crystal, system, theory, remark, thermodynamically stable charge state for all Fermi levels in the gap of amorphous In3GaZn2O8 [e]
W-on-In substitutional defect near the amorphous Al2O3/amorphous In3GaZn2O8 heterointerface, "depth in a-In3GaZn2O8 = 0.3 Å, relative to interface 1", HSE06, one site in one model; shallow levels aren't counted, 3